Simulation summary

When Sn6AgPd (space group R-3, No. 148) is calculated with GGA-PBEsol (remark: without LO-TO splitting), the ω_max(Γ) is 188 cm-1.
When Co2Nb5 (space group I4/mmm, No. 139) is calculated with MACE-MPA-0 (machine-learned potential) (remark: without LO-TO splitting), the ω_max(Γ) is 237 cm-1.